Computed values

| Formula | Symmetry | System | Theory | Remark | Result |
|---|---|---|---|---|---|
| tetragonal FrCdICl<sub>2</sub> | P4/mmm | - | optPBE-vdW | doubtful: the cell and its end members may not have kept one structure | ΔE<sub>mix</sub> vs. Pm-3m FrCdCl<sub>3</sub> and Pm-3m FrCdI<sub>3</sub> 38.09 meV/atom |
| monoclinic NaZrAsO<sub>5</sub> | C2/c | - | hybrid DFT (HSE06) | - | θ<sub>D</sub> from the mean sound velocity 420.1 K |
| monoclinic CsAgAsCl<sub>6</sub> | C2 | +1% uniaxial strain along [001], other dimensions held | DFT (r2SCAN) | - | lowest zone-center optical phonon frequency (negative if imaginary) 24.89 cm⁻¹ |
| SnGe | P3m1 | - | GFN1-xTB (tight binding) | without LO-TO splitting | highest optical phonon frequency at Γ 240 cm⁻¹ |
| HfTaSi2 | P4/mmm | - | SCAN | - | DOS within ~0.2 eV of E<sub>F</sub> 0.567 states/eV per atom; average Fermi velocity 5.792 10⁵ m/s |
| monoclinic Zn<sub>3</sub>PI<sub>3</sub> | Pm | - | PET-OMAD-S (machine-learned potential) | - | formation energy per atom -0.5 eV atom⁻¹ |
| rhombohedral PdAu<sub>2</sub>Zn<sub>2</sub> | R-3m | at 3 GPa | hybrid DFT (HSE06) | - | DOS within ~0.2 eV of E<sub>F</sub> 0.186 states/eV per atom |
| tetragonal Cd<sub>3</sub>IrAu<sub>2</sub> | P4/mmm | - | DFT-PBEsol | - | ρ<sub>0λ</sub> along c 11.83 10⁻¹⁶ Ω m² |
| hexagonal ZrNbAlC | P-6m2 | - | hybrid DFT (HSE06) | without LO-TO splitting | highest optical phonon frequency at Γ 622 cm⁻¹ |
| tetragonal K<sub>2</sub>SrSnTe<sub>4</sub> | I-42m | -0.75% uniaxial strain along [100] | DFT-PBEsol | - | E<sub>strain</sub> 0.183 meV/atom; uniaxial stress σ (positive in tension) -0.225 GPa |
| CsKH2 | R3m | - | DFT (r2SCAN) | - | lattice parameter a 4.138 angstrom; cell length c 21.75 angstrom; D<sub>calc</sub> 2.687 g cm⁻³; average nearest-neighbor distance ⟨d<sub>NN</sub>⟩ 2.939 angstrom |
| tetragonal LiCuInAlSe<sub>4</sub> | I-4 | - | hybrid DFT (HSE06) | - | formation energy per atom -0.9 eV atom⁻¹ |